DFT results

| Crystal | System | Theory | Remark | Result |
|---|---|---|---|---|
| non-crystalline In–Ga–Zn oxide with [In]:[Ga]:[Zn] = 2:3:1 | O atom (bonded to 1 In and 2 Ga; 2.57 Å from the defect) at an O vacancy (charge +2; the missing O was bonded to 1 In and 2 Ga; nearest metals In at 2.1 Å, Ga at 2.3 Å, Ga at 2.5 Å, Ga at 2.6 Å and Ga at 3.5 Å) | LAK on r²SCAN geometries | such values missed their lab check; a learned potential made the glass | quadrupole coupling C_Q of ¹⁷O 3.98 MHz |
| low-density amorphous InGaZnO₄ (5.53 g/cm³) | O atom (bonded to 3 In at 2.06 to 2.20 Å), defect-free, quenched sample 1 | LAK on r²SCAN geometries | such values missed their lab check; a learned potential made the glass | quadrupole coupling C_Q of ¹⁷O -3.00 MHz |
| non-crystalline In–Ga–Zn oxide with [In]:[Ga]:[Zn] = 1:1:4 | O atom (bonded to 2 Ga and 1 Zn; 2.52 Å from the defect) at an O vacancy holding one H (charge +1; as H on metal; the missing O was bonded to 1 In, 1 Ga and 2 Zn; nearest metals Ga at 1.9 Å, Zn at 2.0 Å, In at 2.5 Å, Zn at 2.6 Å and Zn at 3.3 Å) | LAK on r²SCAN geometries | such values missed their lab check; a learned potential made the glass | quadrupole coupling C_Q of ¹⁷O 4.17 MHz |
| non-crystalline In–Ga–Zn oxide with [In]:[Ga]:[Zn] = 1:2:1 | O atom (bonded to 1 In, 1 Ga and 2 Zn at 1.90 to 2.21 Å), defect-free, quenched sample 4 | r2SCAN | such values missed their lab check; a learned potential made the glass | quadrupole coupling C_Q of ¹⁷O 2.69 MHz; field-gradient asymmetry η 0.61 |
| a-Ga-Zn-O (cation ratio Ga:Zn = 1:2) | O atom (bonded to 2 Ga and 1 Zn at 1.84 to 1.95 Å), defect-free, quenched sample 1 | LAK on r²SCAN geometries | such values missed their lab check; a learned potential made the glass | quadrupole coupling C_Q of ¹⁷O 4.48 MHz |
| a-In-Ga-O (cation ratio In:Ga = 2:1) | O atom (bonded to 2 In and 1 Ga; 2.49 Å from the defect) at interstitial H (charge +1; as a hydroxyl; nearest metals Ga at 2.4 Å, In at 2.7 Å, Ga at 2.8 Å, Ga at 3.0 Å and In at 3.2 Å) | r2SCAN | such values missed their lab check; a learned potential made the glass | quadrupole coupling C_Q of ¹⁷O 5.99 MHz; field-gradient asymmetry η 0.13 |
| amorphous In-Ga-Zn oxide (In:Ga:Zn = 1:3:6) | O atom (bonded to 1 In, 1 Ga and 2 Zn; 3.46 Å from the defect) at an O vacancy holding one H (charge -1; as H on metal; the missing O was bonded to 2 Ga and 2 Zn; nearest metals Ga at 1.3 Å, Zn at 1.8 Å, Zn at 2.0 Å, Zn at 3.1 Å and Ga at 3.6 Å) | r2SCAN | such values missed their lab check; a learned potential made the glass; metals trap two of the electrons, and in HSE06 such forms are almost never as stable as charge +1; includes a lasting rearrangement of the glass; the sign means little, as η is near 1 | quadrupole coupling C_Q of ¹⁷O -1.05 MHz; field-gradient asymmetry η 0.95 |
| a-In-Zn-O (cation ratio In:Zn = 1:2) | O atom (bonded to 1 In and 3 Zn; 2.52 Å from the defect) at an O vacancy holding two H (charge 0; as two H on metals; the missing O was bonded to 2 In and 2 Zn; nearest metals Zn at 1.9 Å, In at 2.1 Å, In at 2.2 Å, Zn at 3.0 Å and Zn at 3.3 Å) | r2SCAN | such values missed their lab check; a learned potential made the glass | quadrupole coupling C_Q of ¹⁷O -2.07 MHz; field-gradient asymmetry η 0.73 |
| amorphous In-Ga-Zn oxide (In:Ga:Zn = 3:2:1) | O atom (of a hydroxyl; neighbours In at 2.07 Å (which has 5 O), In at 2.14 Å (6 O); H at 0.976 Å; 0.98 Å from the defect) at interstitial H (charge +1; as a hydroxyl; nearest metals In at 2.6 Å, Ga at 2.6 Å, In at 2.8 Å, In at 3.1 Å and In at 3.1 Å) | HSE06 on r²SCAN geometries | such values missed their lab check; a learned potential made the glass; includes a lasting rearrangement of the glass; the sign means little, as η is near 1 | quadrupole coupling C_Q of ¹⁷O 6.08 MHz; field-gradient asymmetry η 0.97 |
| non-crystalline In–Ga–Zn oxide with [In]:[Ga]:[Zn] = 2:1:1 | O atom (bonded to 1 In, 1 Ga and 1 Zn; 1.89 Å from the defect) at interstitial H (charge +1; as a hydroxyl; nearest metals Ga at 2.4 Å, In at 2.7 Å, In at 2.8 Å, Ga at 2.9 Å and Zn at 3.0 Å) | r2SCAN | such values missed their lab check; a learned potential made the glass | quadrupole coupling C_Q of ¹⁷O 2.96 MHz; field-gradient asymmetry η 0.74 |
| amorphous In-Ga oxide (In:Ga = 3:1) | O atom (bonded to 3 In and 1 Ga at 1.87 to 2.45 Å), defect-free, quenched sample 2 | HSE06 on r²SCAN geometries | such values missed their lab check; a learned potential made the glass | quadrupole coupling C_Q of ¹⁷O 2.67 MHz |
| non-crystalline In–Ga–Zn oxide with [In]:[Ga]:[Zn] = 5:1:3 | O atom (bonded to 2 In and 1 Ga at 1.82 to 2.13 Å), defect-free, quenched sample 4 | LAK on r²SCAN geometries | such values missed their lab check; a learned potential made the glass | quadrupole coupling C_Q of ¹⁷O 5.11 MHz |